DFT results

Q: What does PBEsol give for Nb2VMo intermetallic (Fm-3m)?
A: The N(E) within ~0.2 eV of EF is 1.227 states/eV per atom and the average electron speed at the Fermi level is 5.025 10⁵ m/s.

Q: What does WC give for LaZrCo2Pb2 intermetallic (P-3m1)?
A: The N(E) within ~0.2 eV of EF is 0.632 states/eV per atom.

As measured, unstrained Ni3Co (Fm-3m) has an ordered moment of 1.9 μB (for Co, neutron diffraction).
Q: What does SOGGA give for L12 Ni3Co (Pm-3m) (+2.4% biaxial strain in the (001) plane, other dimensions held)?
A: The N(E) within ~0.2 eV of EF is 1.596 states/eV per atom, the average electron speed at the Fermi level is 2.099 10⁵ m/s, the spin polarization near the Fermi level is -80.05 %, the highest spin moment of any atom is 1.719 Bohr magnetons, the strain energy is 17.85 meV per atom and the mean in-plane stress σ∥ (positive = tensile) is 10.97 GPa.

Task: estimate the WC result for Ca2ScAg3 intermetallic (P4/mmm).
Answer: N(E) within ~0.2 eV of EF 0.751 states/eV per atom

Q: What does r²SCAN give for Ca2FeCo3Si2P2 (C2) (+2.4% biaxial strain in the (001) plane)?
A: The N(E) within ~0.2 eV of EF is 0.438 states/eV per atom, the strain energy is 12.36 meV per atom and the mean in-plane stress σ∥ (positive = tensile) is 5.373 GPa.

Task: estimate the WC result for the yttrium titanium germanide YTi2Ge2 (I4/mmm).
Answer: N(E) within ~0.2 eV of EF 1.001 states/eV per atom

Task: estimate the optB88-vdW result for the hafnium iridium silicide HfIr2Si2 (I4/mmm).
Answer: N(E) within ~0.2 eV of EF 0.328 states/eV per atom

Task: estimate the rVV10 result for RhPt2Mg3 (P4/mmm).
Answer: N(E) within ~0.2 eV of EF 0.287 states/eV per atom

Task: estimate the r2SCAN+D3(BJ) result for Zr3SeTe5 (P3m1) (-0.8% biaxial strain in the (0001) plane).
Answer: N(E) within ~0.2 eV of EF 0.219 states/eV per atom, strain energy 1.291 meV per atom and mean in-plane stress σ∥ (positive = tensile) -0.816 GPa

Q: What does HSE06 give for RhCu2Ga intermetallic (P4/mmm) (+2% uniaxial strain along [110])?
A: The N(E) within ~0.2 eV of EF is 0.170 states/eV per atom, the average electron speed at the Fermi level is 8.430 10⁵ m/s, the strain energy is 3.814 meV per atom and the stress along the uniaxial loading direction (positive for tension) is 4.696 GPa.

Task: estimate the r²SCAN result for SrCaLa4In2N2 (I4/mmm) (+1.2% uniaxial strain along [110]).
Answer: N(E) within ~0.2 eV of EF 0.397 states/eV per atom, strain energy 1.193 meV per atom and stress along the uniaxial loading direction (positive for tension) 1.197 GPa

Q: What does AM05 give for Ru2AuGa4 intermetallic (I4/mmm)?
A: The N(E) within ~0.2 eV of EF is 0.513 states/eV per atom.

Q: What does AM05 give for ordered Ta0.5Nb0.5Mo2 (P-3m1)?
A: The N(E) within ~0.2 eV of EF is 0.506 states/eV per atom.

Task: estimate the HSE06 result for LaTa2Ge2 (I4/mmm).
Answer: N(E) within ~0.2 eV of EF 0.259 states/eV per atom

Task: estimate the SOGGA result for LaAuZnAl2 intermetallic (I-4m2).
Answer: N(E) within ~0.2 eV of EF 0.403 states/eV per atom

Task: estimate the AM05 result for CaYZn2Ga4 intermetallic (Amm2) (on the lattice of CaYAu2Ga4).
Answer: N(E) within ~0.2 eV of EF 0.354 states/eV per atom

Q: What does optB86b-vdW give for ScHfZr3 intermetallic (Cm)?
A: The N(E) within ~0.2 eV of EF is 1.446 states/eV per atom.

Task: estimate the HSE03+SOC result for SrIr2Zn intermetallic (R-3m).
Answer: N(E) within ~0.2 eV of EF 0.532 states/eV per atom and average electron speed at the Fermi level 3.767 10⁵ m/s

Task: estimate the MS2 result for HfCdGa2 intermetallic (P4/mmm).
Answer: N(E) within ~0.2 eV of EF 0.327 states/eV per atom and average electron speed at the Fermi level 7.697 10⁵ m/s

Task: estimate the r2SCAN+D3(BJ) result for 3R-TaSe2 (+1.5% shear strain between [1-100] and [11-20]).
Answer: N(E) within ~0.2 eV of EF 0.762 states/eV per atom, average electron speed at the Fermi level 2.743 10⁵ m/s, strain energy 0.919 meV per atom and τ_shear 0.874 GPa

Task: estimate the PBEsol result for IrIn2 intermetallic (C2/m) (+4.5% biaxial strain in the (001) plane).
Answer: N(E) within ~0.2 eV of EF 0.495 states/eV per atom, strain energy 25.73 meV per atom and mean in-plane stress σ∥ (positive = tensile) 3.821 GPa

Q: What does HSE06 give for La7In intermetallic (Fm-3m) (+4.5% uniaxial strain along [110], other dimensions held)?
A: The N(E) within ~0.2 eV of EF is 1.204 states/eV per atom, the strain energy is 10.10 meV per atom and the stress along the uniaxial loading direction (positive for tension) is 1.937 GPa.

Q: What does PBEsol give for LiRh2In intermetallic (Fm-3m)?
A: The N(E) within ~0.2 eV of EF is 0.812 states/eV per atom and the average electron speed at the Fermi level is 4.674 10⁵ m/s.

Q: What does PBEsol give for ordered InSe0.5S0.5 (R3m) (on the lattice of Y2SeS)?
A: The N(E) within ~0.2 eV of EF is 0.226 states/eV per atom and the average electron speed at the Fermi level is 5.366 10⁵ m/s.

Task: estimate the BEEF-vdW result for ε-Cu3Sn (Pmmn).
Answer: N(E) within ~0.2 eV of EF 0.274 states/eV per atom

Q: What does TM give for MgZrPtAg intermetallic (F-43m)?
A: The N(E) within ~0.2 eV of EF is 0.691 states/eV per atom and the average electron speed at the Fermi level is 4.116 10⁵ m/s.

Task: estimate the optPBE-vdW result for the zirconium titanium molybdenum germanide ZrTi2MoGe2 (P4mm).
Answer: N(E) within ~0.2 eV of EF 0.675 states/eV per atom

Task: estimate the vdW-DF3-opt2 result for GaAuBi2 (R3m).
Answer: N(E) within ~0.2 eV of EF 0.539 states/eV per atom and average electron speed at the Fermi level 5.820 10⁵ m/s

Task: estimate the HSE06 result for Ir7Zn (Fm-3m) (remark: doubtful).
Answer: N(E) within ~0.2 eV of EF 0.532 states/eV per atom

Task: estimate the PBEsol+SOC result for Pd2Cu3In3 intermetallic (P-62m).
Answer: N(E) within ~0.2 eV of EF 0.222 states/eV per atom

Task: estimate the vdW-DF-cx result for Sr2Ir3Ag intermetallic (R-3m).
Answer: N(E) within ~0.2 eV of EF 1.036 states/eV per atom

Task: estimate the PBEsol+D3(BJ)+SOC result for Ba2SrZn intermetallic (P4mm).
Answer: N(E) within ~0.2 eV of EF 1.245 states/eV per atom and average electron speed at the Fermi level 3.060 10⁵ m/s